formula	symmetry	case	observed	theory	remark	result
orthorhombic Ge2N2O	Cmc21	neutral O interstitial (O(i)), 30-atom cell, from the pure elements	-	vdW-DF-C09	doubtful: it includes the strain energy of another functional's geometry	E_f 0.39 eV
rhombohedral Bi3Se4	R-3m	free-standing 2D crystal, 1 layer	-	PBE+D3(BJ)	-	cleaving energy 0.39 J m⁻²
rhombohedral Mg2SnGeO6	R3	-	-	RPBE	-	calculated largest energy gap near the Fermi level 3.107 eV; calculated electronic gap between occupied and empty levels 3.107 eV
Pt2Al3	P-3m1	(10-10) surface, 10.9 Å film	-	rSCAN	-	electronic density of states near the Fermi level (within about 0.2 eV) 0.253 states/eV per atom
orthorhombic nickel monogermanide	Pnma	(100) face, 7.9 Å film	-	LDA	-	E_surf 2.20 J m⁻²
InGaAlSb3	P3m1	(11-20) surface, 8.9 Å film	-	PET-OMat-S (machine-learned potential)	-	E_surf 0.41 J m⁻²
trigonal InGa2P2Bi	P3m1	neutral Ga interstitial (Ga(i)), 24-atom cell	-	PBEsol	-	largest host-atom relaxation distance 1.909 Å
Ni2GeSi	P21/m	(001) surface, 5.8 Å film	-	LDA	-	electron work function 4.47 eV
rock salt cadmium monosulfide	Fm-3m	(001) face, 8.1 Å film	CdS (P63mc): electron affinity = 4.5 eV (n-type)	HSE06	-	CBM depth below vacuum 4.69 eV
trigonal AuAsTe2	P3m1	(11-20) face, 4.7 Å film	-	PBEsol	-	CBM depth below vacuum 4.65 eV
trigonal In3AsSb2	P3m1	(11-20) face, 4.5 Å film	-	PBEsol	-	VBM depth below vacuum 4.91 eV
ScInAl4N6	Cm	-	-	PBE	-	bulk modulus B 171 GPa
trigonal Ga2SeS	P-3m1	free-standing 2D crystal, 1 layer	-	PBE	doubtful	CBM depth below vacuum 3.66 eV
trigonal Ga2AsSb	P3m1	neutral Cu interstitial (Cu(i)), 36-atom cell, from the pure elements	-	AM05	doubtful: it includes the strain energy of another functional's geometry	E_f 1.40 eV
H4NBr	P-43m	(110) surface, 5.6 Å film	-	TPSS	doubtful: it includes the strain energy of another functional's geometry	E_surf 0.13 J m⁻²
metallic silver	-	slab cut parallel to the (111) plane, about 9 Å thick, with Pd for the outermost Ag	-	PBE	-	electron work function 5.03 eV
rhombohedral PbMnI4	R-3m	Cl substitutional on I (ClI) (next to 3 Mn), 1 in 16	-	HSEsol	-	calculated largest energy gap near the Fermi level 2.826 eV; calculated electronic gap between occupied and empty levels 2.826 eV; cell spin magnetic moment 20 Bohr magnetons; largest local spin magnetic moment μ_spin 4.626 Bohr magnetons
orthorhombic MgSiAsP	I212121	-	-	PBEsol	-	V/N 21.9 A^3/atom
WHfSe4	P1	-	-	HSE06	-	calculated band-gap energy 0.00 eV
VTaTe4	P2/m	sheet, 2 layers	-	PBE+D3(BJ)	-	electronic density of states near the Fermi level (within about 0.2 eV) 0.534 states/eV per atom; spin polarization P close to the Fermi level 10.82 %; largest local spin magnetic moment μ_spin 1.270 Bohr magnetons
HfZrO3Te	Pmm2	sheet, 1 layer	-	PBE+D3(BJ)	doubtful	CBM depth below vacuum 4.09 eV
tetragonal Sr2HfRuO6	I4/m	-	-	PBEsol	-	unit-cell parameter a 5.613 Å; unit-cell parameter c 8.044 Å; density ρ 7.218 g/cc; nearest-neighbor distance averaged over all atoms 2.108 Å; average distance between Sr and its 12 nearest neighbours 2.825 Å
orthorhombic lanthanum polyphosphate	C2221	neutral O monovacancy (VO) (site 4 of 5), 26-atom cell, from the pure elements	-	r2SCAN	-	E_f 4.67 eV
orthorhombic PtPdGeSi	Pmc21	(110) face, 9.3 Å film	-	PBEsol	-	E_surf 1.18 J m⁻²